{"compound": "sinoite (disilicon dinitride oxide)", "system": "phosphorus substituting for oxygen", "method": "HSE06", "remark": "not checked against measurements", "E_ZPL (electron capture, initial charge 0) [eV]": 3.63, "relaxation energy for electron capture in charge state 0 [eV]": 0.88, "mean phonon energy ħω for electron capture at q = 0 [meV]": 76, "HR factor S, lower limit (e⁻ capture, charge state 0)": 11.6, "classical electron capture barrier ΔE_b (initial charge 0) [eV]": 2.14, "luminescence band maximum for radiative capture of an electron by the defect with charge 0 [eV]": 2.75}
{"compound": "anatase (titanium dioxide)", "system": "chromium at an interstitial site", "method": "r2SCAN with HSE06 band edges", "remark": "a lower state may be missing; an unsure finite-size correction", "E_ZPL (electron capture, initial charge +5) [eV]": 2.45, "relaxation energy for electron capture in charge state +5 [eV]": 0.89, "mean phonon energy ħω for electron capture at q = +5 [meV]": 86, "HR factor S, lower limit (e⁻ capture, charge state +5)": 10.3, "classical electron capture barrier ΔE_b (initial charge +5) [eV]": 0.68, "spectral width of the emission at T = 300 K (e⁻ capture, initial q = +5) [eV]": 0.67}
{"compound": "GeAsSe", "space_group": "Pnna", "system": "interstitial C", "method": "HSE06", "remark": "a lower state may be missing; this method missed its lab check on levels", "E_ZPL (electron capture, initial charge +1) [eV]": 1.35, "relaxation energy for electron capture in charge state +1 [eV]": 0.19, "mean phonon energy ħω for electron capture at q = +1 [meV]": 28, "classical electron capture barrier ΔE_b (initial charge +1) [eV]": 1.81, "luminescence band maximum for radiative capture of an electron by the defect with charge +1 [eV]": 1.17, "spectral width of the emission at T = 300 K (e⁻ capture, initial q = +1) [eV]": 0.24}
{"compound": "HfZrO4", "space_group": "P21", "system": "As on O's site, an ordered alloy, on the 2a site with 2 Zr + 1 Hf + 1 O neighbours at a mean 2.21 Å", "method": "HSE06", "remark": "a charge may not be stable; not checked against measurements", "zero-phonon energy for hole capture at a centre of charge -1 [eV]": 3.32, "structural relaxation energy after a defect of charge -1 captures a hole [eV]": 0.90, "average vibrational quantum for hole capture by a center of charge -1 [meV]": 60, "lower limit on the Huang–Rhys factor for hole capture by a center of charge -1": 15.1, "classical NMP hole-capture barrier (initial charge state -1) [eV]": 1.63, "peak emission energy E_em for hole capture at charge -1 (if radiative) [eV]": 2.42}
{"compound": "bixbyite In2O3", "space_group": "Ia-3", "system": "interstitial Au", "method": "HSE06", "remark": "a lower state may be missing; a charge may not be stable; this method missed its lab check on levels", "E_ZPL (electron capture, initial charge +2) [eV]": 1.82, "relaxation energy for electron capture in charge state +2 [eV]": 1.03, "mean phonon energy ħω for electron capture at q = +2 [meV]": 47, "classical electron capture barrier ΔE_b (initial charge +2) [eV]": 0.15, "luminescence band maximum for radiative capture of an electron by the defect with charge +2 [eV]": 0.79, "spectral width of the emission at T = 300 K (e⁻ capture, initial q = +2) [eV]": 0.61}
{"compound": "YAG (Y3Al5O12)", "space_group": "Ia-3d", "system": "interstitial B", "method": "DD-RSH-CAM", "remark": "a lower state may be missing; a charge may not be stable; this method missed its lab check on levels", "zero-phonon energy for hole capture at a centre of charge 0 [eV]": 6.74, "structural relaxation energy after a defect of charge 0 captures a hole [eV]": 1.37, "average vibrational quantum for hole capture by a center of charge 0 [meV]": 88, "lower limit on the Huang–Rhys factor for hole capture by a center of charge 0": 15.6, "classical NMP hole-capture barrier (initial charge state 0) [eV]": 5.26, "peak emission energy E_em for hole capture at charge 0 (if radiative) [eV]": 5.37}
{"compound": "h-boron nitride", "space_group": "P6₃/mmc", "system": "tungsten substituting for boron", "method": "HSE06", "zero-phonon energy for hole capture at a centre of charge 0 [eV]": 3.07, "structural relaxation energy after a defect of charge 0 captures a hole [eV]": 0.79, "average vibrational quantum for hole capture by a center of charge 0 [meV]": 97, "lower limit on the Huang–Rhys factor for hole capture by a center of charge 0": 8.1, "classical NMP hole-capture barrier (initial charge state 0) [eV]": 1.66, "peak emission energy E_em for hole capture at charge 0 (if radiative) [eV]": 2.29}
{"compound": "2H-WS2", "space_group": "P63/mmc", "system": "Cd on W's site", "method": "HSE06", "zero-phonon energy for hole capture at a centre of charge -2 [eV]": 1.11, "structural relaxation energy after a defect of charge -2 captures a hole [eV]": 0.05, "peak emission energy E_em for hole capture at charge -2 (if radiative) [eV]": 1.06, "spectral width of the emission at T = 300 K (h⁺ capture, initial q = -2) [eV]": 0.12}
{"compound": "LiNbO3-type lithium tantalate", "system": "zinc substituting for tantalum", "method": "r2SCAN with HSE06 band edges + a polaron self-interaction correction", "E_ZPL (electron capture, initial charge -2) [eV]": 3.76, "relaxation energy for electron capture in charge state -2 [eV]": 1.43, "mean phonon energy ħω for electron capture at q = -2 [meV]": 56, "HR factor S, lower limit (e⁻ capture, charge state -2)": 25.5, "classical electron capture barrier ΔE_b (initial charge -2) [eV]": 0.94, "spectral width of the emission at T = 300 K (e⁻ capture, initial q = -2) [eV]": 0.75}
{"compound": "gallium phosphide", "system": "carbon at an interstitial site", "method": "DD-RSH-CAM", "remark": "a lower state may be missing; this method missed its lab check on levels", "E_ZPL (electron capture, initial charge +1) [eV]": 1.28, "relaxation energy for electron capture in charge state +1 [eV]": 0.21, "mean phonon energy ħω for electron capture at q = +1 [meV]": 37, "HR factor S, lower limit (e⁻ capture, charge state +1)": 5.7, "classical electron capture barrier ΔE_b (initial charge +1) [eV]": 1.37, "luminescence band maximum for radiative capture of an electron by the defect with charge +1 [eV]": 1.07}
{"compound": "CaF2", "space_group": "Fm-3m", "system": "O on F's site", "method": "r2SCAN with HSE06 band edges", "remark": "this method missed its lab check on levels", "E_ZPL (electron capture, initial charge 0) [eV]": 5.28, "relaxation energy for electron capture in charge state 0 [eV]": 1.96, "mean phonon energy ħω for electron capture at q = 0 [meV]": 43, "HR factor S, lower limit (e⁻ capture, charge state 0)": 46.0, "classical electron capture barrier ΔE_b (initial charge 0) [eV]": 1.41, "spectral width of the emission at T = 300 K (e⁻ capture, initial q = 0) [eV]": 0.83}
{"compound": "baddeleyite-type hafnium oxide", "system": "tantalum at an interstitial site", "method": "DD-RSH-CAM", "remark": "a lower state may be missing; this method missed its lab check on levels", "zero-phonon energy for hole capture at a centre of charge +3 [eV]": 3.75, "structural relaxation energy after a defect of charge +3 captures a hole [eV]": 1.14, "average vibrational quantum for hole capture by a center of charge +3 [meV]": 63, "lower limit on the Huang–Rhys factor for hole capture by a center of charge +3": 18.1, "classical NMP hole-capture barrier (initial charge state +3) [eV]": 1.50, "peak emission energy E_em for hole capture at charge +3 (if radiative) [eV]": 2.61}
{"compound": "ordered In₀.₁₂₅Al₀.₈₇₅N", "space_group": "Cm", "system": "boron substituting for aluminum, an ordered alloy, on the 4b site with 4 N neighbours at a mean 1.89 Å", "method": "HSE06", "E_ZPL (electron capture, initial charge +1) [eV]": 3.72, "relaxation energy for electron capture in charge state +1 [eV]": 0.91, "mean phonon energy ħω for electron capture at q = +1 [meV]": 70, "HR factor S, lower limit (e⁻ capture, charge state +1)": 13.0, "classical electron capture barrier ΔE_b (initial charge +1) [eV]": 2.17, "luminescence band maximum for radiative capture of an electron by the defect with charge +1 [eV]": 2.81}
{"compound": "wurtzite AlN", "space_group": "P63mc", "system": "Mo on Al's site", "method": "DD-RSH-CAM", "zero-phonon energy for hole capture at a centre of charge 0 [eV]": 4.28, "structural relaxation energy after a defect of charge 0 captures a hole [eV]": 0.81, "average vibrational quantum for hole capture by a center of charge 0 [meV]": 89, "lower limit on the Huang–Rhys factor for hole capture by a center of charge 0": 9.0, "classical NMP hole-capture barrier (initial charge state 0) [eV]": 3.75, "peak emission energy E_em for hole capture at charge 0 (if radiative) [eV]": 3.48}
{"compound": "aluminum arsenide", "system": "nitrogen at an interstitial site", "method": "HSE06", "remark": "a lower state may be missing; this method missed its lab check on levels", "zero-phonon energy for hole capture at a centre of charge -1 [eV]": 1.21, "structural relaxation energy after a defect of charge -1 captures a hole [eV]": 0.55, "average vibrational quantum for hole capture by a center of charge -1 [meV]": 39, "lower limit on the Huang–Rhys factor for hole capture by a center of charge -1": 14.0, "classical NMP hole-capture barrier (initial charge state -1) [eV]": 0.19, "peak emission energy E_em for hole capture at charge -1 (if radiative) [eV]": 0.65}
{"compound": "zinc blende boron phosphide", "space_group": "F4̄3m", "system": "ruthenium substituting for boron", "method": "HSE06", "zero-phonon energy for hole capture at a centre of charge 0 [eV]": 1.16, "structural relaxation energy after a defect of charge 0 captures a hole [eV]": 0.33, "average vibrational quantum for hole capture by a center of charge 0 [meV]": 46, "lower limit on the Huang–Rhys factor for hole capture by a center of charge 0": 7.2, "classical NMP hole-capture barrier (initial charge state 0) [eV]": 0.52, "peak emission energy E_em for hole capture at charge 0 (if radiative) [eV]": 0.83}
{"compound": "4H-silicon carbide", "system": "gadolinium substituting for silicon, on the 2a site with 4 C neighbours at a mean 1.88 Å", "method": "r2SCAN with HSE06 band edges", "remark": "this method missed its lab check on levels", "E_ZPL (electron capture, initial charge 0) [eV]": 2.14, "relaxation energy for electron capture in charge state 0 [eV]": 0.39, "mean phonon energy ħω for electron capture at q = 0 [meV]": 66, "HR factor S, lower limit (e⁻ capture, charge state 0)": 6.0, "classical electron capture barrier ΔE_b (initial charge 0) [eV]": 1.92, "spectral width of the emission at T = 300 K (e⁻ capture, initial q = 0) [eV]": 0.41}
{"compound": "2H-tungsten diselenide", "system": "bromine substituting for selenium", "method": "HSE06", "remark": "not converged with the cell's size; this method missed its lab check on levels", "zero-phonon energy for hole capture at a centre of charge 0 [eV]": 1.23, "structural relaxation energy after a defect of charge 0 captures a hole [eV]": 0.15, "average vibrational quantum for hole capture by a center of charge 0 [meV]": 23, "lower limit on the Huang–Rhys factor for hole capture by a center of charge 0": 6.8, "classical NMP hole-capture barrier (initial charge state 0) [eV]": 1.90, "peak emission energy E_em for hole capture at charge 0 (if radiative) [eV]": 1.08}
{"compound": "hafnon (hafnium silicate)", "system": "zinc substituting for hafnium", "method": "r2SCAN with HSE06 band edges + a polaron self-interaction correction", "remark": "a charge may not be stable", "E_ZPL (electron capture, initial charge -1) [eV]": 5.66, "relaxation energy for electron capture in charge state -1 [eV]": 1.22, "mean phonon energy ħω for electron capture at q = -1 [meV]": 72, "HR factor S, lower limit (e⁻ capture, charge state -1)": 16.8, "classical electron capture barrier ΔE_b (initial charge -1) [eV]": 4.05, "spectral width of the emission at T = 300 K (e⁻ capture, initial q = -1) [eV]": 0.74}
{"compound": "2H-molybdenum disulfide", "system": "tin substituting for sulfur", "method": "HSE06", "E_ZPL (electron capture, initial charge 0) [eV]": 0.82, "relaxation energy for electron capture in charge state 0 [eV]": 0.15, "mean phonon energy ħω for electron capture at q = 0 [meV]": 25, "HR factor S, lower limit (e⁻ capture, charge state 0)": 6.1, "classical electron capture barrier ΔE_b (initial charge 0) [eV]": 0.73, "luminescence band maximum for radiative capture of an electron by the defect with charge 0 [eV]": 0.67}
{"compound": "boron carbide", "space_group": "Cm", "system": "oxygen substituting for carbon, on the 2a site with 4 B neighbours at a mean 1.56 Å", "method": "r2SCAN with HSE06 band edges", "E_ZPL (electron capture, initial charge +2) [eV]": 2.83, "relaxation energy for electron capture in charge state +2 [eV]": 0.62, "mean phonon energy ħω for electron capture at q = +2 [meV]": 45, "classical electron capture barrier ΔE_b (initial charge +2) [eV]": 1.97, "spectral width of the emission at T = 300 K (e⁻ capture, initial q = +2) [eV]": 0.47}
{"compound": "2H-MoSe2", "space_group": "P63/mmc", "system": "B on Mo's site", "method": "DD-RSH-CAM", "remark": "a lower state may be missing; this method missed its lab check on levels", "E_ZPL (electron capture, initial charge 0) [eV]": 0.87, "relaxation energy for electron capture in charge state 0 [eV]": 0.03, "luminescence band maximum for radiative capture of an electron by the defect with charge 0 [eV]": 0.84, "spectral width of the emission at T = 300 K (e⁻ capture, initial q = 0) [eV]": 0.09}
{"compound": "silicon", "system": "cobalt at an interstitial site", "method": "r2SCAN with HSE06 band edges", "remark": "a lower state may be missing", "zero-phonon energy for hole capture at a centre of charge 0 [eV]": 0.79, "structural relaxation energy after a defect of charge 0 captures a hole [eV]": 0.09, "spectral width of the emission at T = 300 K (h⁺ capture, initial q = 0) [eV]": 0.16}
{"compound": "tausonite (strontium titanate)", "system": "nickel at an interstitial site", "method": "r2SCAN with HSE06 band edges", "remark": "a lower state may be missing", "E_ZPL (electron capture, initial charge +3) [eV]": 2.44, "relaxation energy for electron capture in charge state +3 [eV]": 0.80, "mean phonon energy ħω for electron capture at q = +3 [meV]": 79, "HR factor S, lower limit (e⁻ capture, charge state +3)": 10.1, "classical electron capture barrier ΔE_b (initial charge +3) [eV]": 0.84, "spectral width of the emission at T = 300 K (e⁻ capture, initial q = +3) [eV]": 0.62}